DFT results

PBEsol run on Ge2Si (space group I4/mcm, tetragonal) finished: formation energy = 0.33 eV per atom
HSE06 run on RbNaLi2Se2 (space group P4mm, tetragonal) (remark: doubtful: it includes the strain energy of another functional's geometry) finished: formation energy = -1.27 eV per atom
vdW-DF-C09 run on Ti2AgAl3 (space group P3m1, trigonal) finished: formation energy = -0.11 eV per atom
rVV10 run on TiS3 (space group Cmcm, orthorhombic) finished: formation energy = -1.13 eV per atom
N12 run on Cu2Si (space group P-62m, hexagonal) finished: formation energy = -0.15 eV per atom
SevenNet-0 (machine-learned potential) run on In4Sb3Se (space group I-42m, tetragonal) finished: formation energy = -0.20 eV per atom
AM05 run on La2Pt3Si (space group Pmm2, orthorhombic) finished: formation energy = -1.06 eV per atom
PET-MAD-S 1.6 (machine-learned potential) run on Zr3MoIn2C2 (space group P3m1, trigonal) finished: formation energy = -0.66 eV per atom
r2SCAN+D3(BJ) run on CsRbLi2ZrSe4 (space group P2, monoclinic) finished: formation energy = -1.53 eV per atom
r2SCAN+SOC run on Zr3HfZn4 (space group P4/mmm) finished: formation energy = -0.30 eV per atom
LDA run on Ba2SrB2O6 (space group R-3m) finished: formation energy = -3.11 eV per atom
r2SCAN run on AgAuIn2S4 (space group I-4, tetragonal) finished: formation energy = -0.50 eV per atom
HSE06 run on La4Y4Bi3Sb (space group I4mm) finished: formation energy = -0.93 eV per atom
HSE06 run on Ta2Ir (space group I4/mmm, tetragonal) finished: formation energy = -0.41 eV per atom
GAM run on LiIn2BiS2 (space group I-4m2, tetragonal) finished: formation energy = -0.39 eV per atom
PBEsol+D3(BJ) run on Ga2Al2As3Sb (space group Amm2) (remark: doubtful: it includes the strain energy of another functional's geometry) finished: formation energy = -0.21 eV per atom